compound & system & theory & remark & size of the quadrupole coupling C_Q of ⁶⁷Zn (mean over 7 sites where that is Zn) [MHz] & size of the quadrupole coupling C_Q of ⁶⁷Zn (lowest of 7 sites where that is Zn) [MHz] & size of the quadrupole coupling C_Q of ⁶⁷Zn (highest of 7 sites where that is Zn) [MHz] & scatter (1σ) of the size of the quadrupole coupling C_Q of ⁶⁷Zn (over 7 sites where that is Zn) [MHz] \\
\hline
amorphous InGaZnO$_{4}$ generated with a cooling rate of 3 K/ps & nearest metal to an H on metal at an O vacancy holding one H (charge -1; with two electrons trapped on metals) & HSE06 on r2SCAN geometries & such values missed their lab check; a learned potential made the glass; some sites may ionize in a larger cell; most sites are probably less stable than at charge +1 & 24.8 & 14.9 & 39.0 & 9.5 \\